Simulation summary

TiAlN2 in I41/amd, Pd_i migration, alloy with an ordered atomic arrangement / PBEsol on r2SCAN geometries (remark: not checked against measurements) / migration barrier (along [100]): 1.67 eV / migration barrier (in all three dimensions): 1.76 eV / solution energy at the highest saddle (against bulk Pd): 10.56 eV
anatase-phase TiO2 (space group I41/amd) with 1.56% of the O atoms replaced by H (9.1×10²⁰ cm⁻³), neutral dopants in a periodic supercell, undoped r2SCAN lattice parameters, without SOC / TASK on r2SCAN geometries (remark: the same calculation in HSE06 missed its lab check) / computed change in the band gap (undoped host with as many electrons in jellium): 0.050 eV / optical effective mass (undoped host with as many electrons in jellium): 0.910 m_e / unscreened plasma energy (undoped host with as many electrons in jellium): 1.18 eV
non-crystalline In-Ga oxide of metal composition In:Ga = 1:2, O atom (bonded to 2 In and 1 Ga; to 3 In and 1 Ga without the defect; 3.96 Å from the defect) at an O vacancy holding one H (charge -1; as H on metal; the missing O was bonded to 1 In and 2 Ga; nearest metals Ga at 1.5 Å, In at 1.6 Å, Ga at 2.3 Å, Ga at 3.3 Å and In at 3.4 Å) / r²SCAN (remark: not checked against measurements; a learned potential made the glass; metals trap two of the electrons, and in HSE06 such forms are almost never as stable as charge +1; without the cell's charged background, about 0.2 eV higher per unit of positive charge; with the core hole its sign may differ) / initial-state O 1s binding-energy shift (relative to its element's mean in the defect-free film): 0.21 eV / initial-state O 1s binding-energy shift (relative to the same atom without the defect): -0.43 eV
alpha-quartz SiO2 in P3221, (Al_Si–C_Si) defect complex, most favourable atomic arrangement for each defect charge / DD-r2SCAN (remark: not checked against measurements) / lowest principal value of the elastic dipole (positive if it expands the crystal) (charge -1, Fermi level at the valence band top): -7.1 eV / middle principal value of the elastic dipole (positive if it expands the crystal) (charge -1, Fermi level at the valence band top): -5.2 eV / highest principal value of the elastic dipole (positive if it expands the crystal) (charge -1, Fermi level at the valence band top): 0.3 eV
bixbyite In2O3 in Ia-3, Na on In's site, charge 0, C2 symmetry / PBEsol at r2SCAN's lattice / mean distance from Na to 6 O neighbours (for the defect's Na): 2.253 Å / bond length O-O (at the defect): 1.492 Å
ferroelectric t-PbZr0.5Ti0.5O3(001) (P4mm) between (001)-oriented platinum plates with no voltage across them, 16 cation planes thick, ending in (Zr,Ti)O2 below and PbO above, ordered alloy, fcc Pt strained to fit the film, abrupt single-domain model, polarized away from the top interface / PBEsol on r2SCAN+rVV10 geometries (remark: the same calculation in HSE06 missed its lab check) / electron barrier (interface that the polarization points away from): 1.73 eV / electron barrier (interface that the polarization points toward): 0.71 eV / hole barrier (interface that the polarization points away from): 0.68 eV / hole barrier (interface that the polarization points toward): 1.70 eV
amorphous In-Ga-Zn oxide (In:Ga:Zn = 3:1:1), O atom (neighbours Zn at 1.84 Å (which has 4 O), In at 2.01 Å (5 O), In at 2.06 Å (5 O); 2.86 Å from the defect) at an O vacancy holding one H (charge +1; as H on metal; the missing O was bonded to 2 In, 1 Ga and 1 Zn; nearest metals Ga at 1.8 Å, Zn at 2.3 Å, In at 2.6 Å, In at 2.9 Å and In at 3.1 Å) / r²SCAN (remark: not checked against measurements; a learned potential made the glass; without the cell's charged background, about 0.2 eV higher per unit of positive charge; with the core hole its sign may differ) / initial-state O 1s binding-energy shift (relative to its element's mean in the defect-free film): -0.19 eV / initial-state O 1s binding-energy shift (relative to the same atom without the defect): 0.40 eV
P42/nmc-phase ZrO2 whose cation sites are 6.25% Tm and whose O sites are 1.56% vacant, the vacancies compensating the dopant, fully relaxed Zr30Tm2O63 supercell, one special quasi-random structure / HSE06 on r2SCAN+rVV10 geometries (remark: the same calculation in r2SCAN+rVV10 missed its lab check) / energy relative to the polar Pca21 phase: 5.4 meV per formula unit
AlI3* → AlI2* + I* step on Al/Sc-terminated Al3Sc(111) carrying 2.5 preadsorbed acetylacetonate (acac) ligands per nm², 2.03 nm² cell, acac: acetylacetonate / harmonic transition-state theory on optB88-vdW//rev-vdW-DF2 (remark: the same calculation in rev-vdW-DF2 missed its lab check on clean surfaces' barriers; the layer rearranges into a higher form than its reference, and a lower one may exist; any barrier to entering the layer is left out; may be too fast, as any rise to the separated fragments isn't counted) / log10 of the reaction probability per collision from the gas (300 °C, if the layer doesn't block it): 0.0
unbroken Si–O bond near the interface of nitrided SiO2 on (001) silicon, 0.9 Å into the amorphous SiO2 from interface 1, total charge 0, reaction: among the atoms of Si-O + H2O, a step that breaks O-H and forms Si-O and O-H / HSE06 + transition-state theory with a kT/h prefactor (remark: one path at one site in one model; a more direct path may be much lower; a higher saddle may be missing; not checked against measurements) / log10 of the zero-point-corrected reverse rate per second (at 125 °C): 6.6 / log10 of the zero-point-corrected reverse rate per second (at 400 °C): 9.4
Sn-doped InN (P63mc, 2.78% of In sites substituted, 8.9×10²⁰ cm⁻³), neutral dopants in a periodic supercell, undoped r2SCAN lattice parameters, without SOC / r²SCAN (remark: the same calculation in HSE06 missed its lab check) / rise of the absorption edge (undoped host with as many electrons in jellium): 1.728 eV / optical effective mass (undoped host with as many electrons in jellium): 0.427 m_e / unscreened plasma energy (undoped host with as many electrons in jellium): 1.70 eV
subsurface interstitial O under the Si-terminated PtSi(011) surface, axes b < a < c, 1.3 O atoms/nm², most stable site 2.37 to 4.73 Å deep / rev-vdW-DF2 / largest displacement of a host atom: 0.87 Å / strain energy of the host lattice: 2.03 eV
non-crystalline In-Ga oxide of metal composition In:Ga = 2:1, In atom (bonded to 5 O; to 6 O without the defect; 2.99 Å from the defect) at interstitial H (charge -1; as H on metal; nearest metals Ga at 1.6 Å, In at 2.5 Å, In at 2.8 Å, In at 3.0 Å and Ga at 3.2 Å) / HSE06 on r2SCAN geometries (remark: such values missed their lab check, which had only other elements; a learned potential made the glass; usually not the lowest form at this charge) / quadrupole coupling C_Q of ¹¹⁵In: 224 MHz
α-Ga2O3 (R-3c) with Ce on 3.12% of the Ga sites (1.3×10²¹ cm⁻³), periodic array of neutral dopants, at the undoped r2SCAN lattice, no spin-orbit coupling / r²SCAN (remark: not checked against measurements; dopant states pin the Fermi level, so the carrier count is an estimate) / Fermi level above the conduction band edge (undoped host with as many electrons in rigid bands): 0.554 eV / density of states at the Fermi level (undoped host with as many electrons in rigid bands): 8.8e+20 per eV per cm³
Mo(110)-(2×1)-O (θ = 1/2, 3-fold hollow sites), C atom (in C13H17HfO; bonded to 3 H and O) of reacted Hf(MeCp)2Me(OMe) (split into C13H17HfO (on Mo and O) and CH3 (on Mo)), areal coverage of 0.55 per square nanometer / PBEsol ΔSCF on r2SCAN+rVV10 geometries (remark: its lab check passed, but had no case like this; other products may be lower) / core-level C 1s binding energy (from the Fermi level, calibrated to one measured line): 286.02 eV
non-crystalline In-Zn oxide of metal composition In:Zn = 1:5, Zn atom (bonded to 4 O at 1.91 to 2.01 Å) (the higher in coupling of 2 such), melt-quench model no. 3, without defects / r2SCAN with semicore states (remark: such values missed their lab check; a learned potential made the glass) / quadrupole coupling C_Q of ⁶⁷Zn: 19.5 MHz